| formula | symmetry | system | theory | remark | result |
|---|---|---|---|---|---|
| clean C54 TiSi2(001) surface | - | surface Ti atom (bonded to H and 8 Si; level with the adsorbate-free surface's top heavy atom) beside reacted HBr (split into Br (on Ti) and H (on Si and Ti)), surface concentration Γ = 0.64 nm⁻² | r²SCAN+rVV10 | the thin slab distorts; the surface is metastable, as it has a lower form; other products may be lower | internuclear distance of the titanium-hydrogen bond 1.97 Å; Ti-Si bond length (min) 2.56 Å; distance from Ti to its farthest bonded Si neighbor 2.87 Å |
| CH3N(C)CHC(a) → CH3NC(a) + CHC(a) on the nickel (111) surface | - | - | harmonic transition-state theory on r²SCAN+rVV10//rev-vdW-DF2 | the same calculation in rev-vdW-DF2 missed its lab check on barriers | log10 of the rate constant of the forward reaction in s⁻¹ at 200 °C 3.1; log10 of the rate constant of the forward reaction in s⁻¹ at 300 °C 4.9; log10 of the rate constant of the forward reaction in s⁻¹ at 400 °C 6.2; base-10 logarithm of the per-site reverse rate constant in s⁻¹ at 300 °C and unit coverages 1.8 |
| α-aluminum oxide | #167 | P(O) center, charge 0, spin 1/2, about C2 symmetry, nucleus: O with 4 Al at 1.86 to 2.03 Å, 2.73 Å from the atom with the most spin, mean of 2 alike | DD-PBE0 on HSE06 geometries | - | ¹⁷O A_iso -9.37 MHz; oxygen-17 anisotropic hyperfine constant b, defined by A∥ = a + 2b -3.75 MHz; quadrupolar coupling constant χ of oxygen-17 3.31 MHz; Voronoi spin population of the atom 0.024 electrons |
| polar Pca2₁ phase of HfO2 with 6.25 cat.% La and 6.25 cat.% Nb | - | coherently strained (001) film, +2% biaxial, disorder represented by one Hf28La2Nb2O64 quasirandom cell, single ferroelectric domain, 1-axis long, 3-axis parallel to the fluorite-referenced polarization | PBEsol | not checked against measurements | piezoelectric coefficient e33 -2.28 C/m2; piezoelectric coefficient e31 -3.61 C/m2; piezoelectric coefficient e32 -2.06 C/m2; piezoelectric coefficient e15 -0.67 C/m2; piezoelectric coefficient e24 0.43 C/m2 |
| H/Si0.5Ge0.5(100)-(2×1) at a coverage of one H on each dimer atom | - | etch step (*Si)2Ge(OH)2 + H2O(g) + H2O(g) → (*Si)Ge(OH)3 + *SiH + H2O(g) (H2O breaking the Ge-Si back bond, with a second H2O as the proton's relay; once the site has reacted with 1 H2O), central Ge with r(Ge–O) = 1.79, 1.81 Å and r(Ge–Si) = 2.40, 2.41 Å before reaction, scissile bond 2.40 Å, A_cell = 1.22 nm² | HSE06-D3(BJ)//r²SCAN+rVV10 with a ωB97M-V cluster correction | not checked against measurements; one random arrangement of the alloy | coadsorption energy E_coads of both reactant molecules (negative = bound) -1.01 eV; relative energy of the separated products (separated reactants = 0) -0.01 eV; reaction energy before product desorption (relative to isolated reactants) -0.43 eV; energy required to desorb the volatile reaction product 0.43 eV |
| NH3 adsorbed on AlN(0001), with NH2 on three in four of the top Al atoms and NH3 on the rest | - | molecular adsorbate, areal density 1.00 nm⁻² | rev-vdW-DF2//r²SCAN+rVV10 | not checked against measurements; the slab has an unscreened polarization field | energy of adsorption, negative when adsorption is favorable -0.24 eV |
| Ir Σ5 (001) twist GB (fcc) with P | - | one segregated atom for every 0.74 nm² of boundary | r2SCAN | only its sign was checked against measurements | Rice-Wang strengthening energy per solute atom (positive = strengthening, negative = embrittling), solute left at its as-cleaved site -2.12 eV; solute-induced change in work of separation, without solute migration to a more stable surface site -0.46 J/m^2 |
| Hf0.5Zr0.5O2 in space group Pca2₁ (No. 29) | - | fully relaxed (zero stress), one Hf16Zr16O64 SQS realization, single ferroelectric domain, Voigt axes 1 ∥ long lattice vector and 3 ∥ P counted from fluorite | PBEsol | not checked against measurements | piezoelectric coefficient e33 -1.44 C/m2; piezoelectric coefficient e31 -1.54 C/m2; piezoelectric coefficient e32 -1.58 C/m2; piezoelectric coefficient e15 -0.24 C/m2; piezoelectric coefficient e24 0.73 C/m2 |